DFT results

- Fe₅B₂N₂F₁₀ (P2₁): r2SCAN+U heat of formation -2.2 eV atom⁻¹
- NaPrSnSe₃ (C2), (101̄) face: r2SCAN+rVV10 surface energy γ 0.4 J/m²
- ScAsS (P3m1), (0001) surface: r²SCAN surface energy γ 0.1 J/m²
- Nb₃Ag (Pm3̄n): r2SCAN+rVV10 compression modulus 178 GPa
- cobalt dioxide (Pbcn), (111) face: r²SCAN workfunction 6.6 eV
- Ca3Al2Ge3O12 (I41/acd): HSE06 calculated lowest direct bandgap 5.41 eV [lab value: Ca3Al2Ge3O12 (garnet, Ia-3d): optical gap 6.0 eV (approximate, absorption edge near 210 nm, diffuse reflectance)]
- ilmenite-type zinc metagermanate (R3̄): r²SCAN ρ 6.26 g cm⁻³, energy above the lowest-energy combination of other phases 16 meV/atom, atomisation energy per atom 4.53 eV atom⁻¹
- WMo₆ (R3̄m), (011̄2) face: r2SCAN+D4 surface energy γ 3.7 J/m²
- BiVO₃ (P2₁/c): r2SCAN+U heat of formation -1.9 eV atom⁻¹
- KTlGa₂Te₃ (P2/m): r2SCAN+rVV10 heat of formation -0.6 eV atom⁻¹
- tantalum monoboride (Cmcm), (001) face: r²SCAN workfunction 3.6 eV [lab value: TaB (Cmcm): work function 2.89 eV]
- Cs₂LiVO₄ (Cmc2₁): a fit to the RPA's screening (on r2SCAN's bands) inverse range of the dielectric screening 1.31 Å⁻¹